Formula	Space group	Case	Functional	Remark	ω$_{max}$(Γ) [cm-1]
orthorhombic Sc$_{3}$InGaN$_{5}$	Imm2, orthorhombic	-	MACE-MPA-0 (machine-learned potential)	without LO-TO splitting	598
tetragonal FePdMg$_{2}$N	P4/mmm, tetragonal	-	MACE-MPA-0 (machine-learned potential)	without LO-TO splitting	632
cubic LaSn	Pm-3m, cubic	-	MACE-MPA-0 (machine-learned potential)	without LO-TO splitting	95
tetragonal Y$_{2}$W	I4/mmm, tetragonal	at p = 8 GPa	HSE03	without LO-TO splitting	200
Fe4CoIn5	P4/mmm	-	SevenNet-l3i5 (machine-learned potential)	without LO-TO splitting	204
tetragonal KBe$_{4}$As$_{3}$	P4/mmm, tetragonal	-	AM05	without LO-TO splitting	556
tetragonal AgBiS$_{2}$	P4mm, tetragonal	-	PBEsol+D3(BJ)	doubtful: it relaxed to a cell whose proportions differ from the given one's by over 8%; without LO-TO splitting	218
tetragonal Pd$_{6}$AuCu	P4/mmm, tetragonal	-	MACE-MPA-0 (machine-learned potential)	without LO-TO splitting	198
triclinic C$_{7}$H$_{10}$NO$_{5}$P	P-1, triclinic	-	PET-OMAD-S+D3(BJ) (machine-learned potential)	without LO-TO splitting	3137
rhombohedral MgLa$_{2}$SiO$_{6}$	R-3, rhombohedral	-	DFT-PBEsol	without LO-TO splitting	759
monoclinic Cs$_{2}$UO$_{2}$I$_{4}$	C2/m, monoclinic	-	BEEF-vdW	without LO-TO splitting	903
MgCd2Zn2O5	I-4m2	-	DFT-PBEsol	without LO-TO splitting	564
tetragonal NbMo$_{8}$	I4/mmm, tetragonal	-	MACE-MPA-0 (machine-learned potential)	without LO-TO splitting	253
monoclinic Mg$_{6}$Rh$_{4}$ZnCdSi$_{4}$	Cm, monoclinic	-	SevenNet-l3i5 (machine-learned potential)	without LO-TO splitting	308
tetragonal CuMoO$_{4}$	P4/nbm, tetragonal	-	PET-OMat-S (machine-learned potential)	without LO-TO splitting	742
monoclinic AgCu$_{2}$Sn$_{4}$	C2/m, monoclinic	-	DFT-PBEsol	without LO-TO splitting	166
trigonal Ta$_{4}$W$_{5}$	P-3m1, trigonal	-	DFT-HSE06	without LO-TO splitting	201
cubic CaZrIrAl	F-43m, cubic	-	DFT-PBEsol	without LO-TO splitting	304
B$_{2}$NP	-	2D sheet, at the lattice parameters of B$_{2}$NAs	DFT-r2SCAN	without LO-TO splitting	1151
HfFeBC	P4/nmm	-	PET-OMat-S (machine-learned potential)	not the ground state; without LO-TO splitting	1056
trigonal Sc$_{6}$O	P-31m, trigonal	-	SevenNet-l3i5 (machine-learned potential)	without LO-TO splitting	443
tetragonal Fe$_{2}$Pt$_{3}$Ni$_{2}$	I4mm, tetragonal	-	EAM (force field)	doubtful: it relaxed to a cell whose proportions differ from the given one's by over 8%; without LO-TO splitting	286
CaMgTl2Al	I-4m2	-	MACE-MPA-0 (machine-learned potential)	without LO-TO splitting	205
tetragonal CoAu$_{3}$	I4/mmm, tetragonal	-	DFT-PBEsol	not the ground state; without LO-TO splitting	176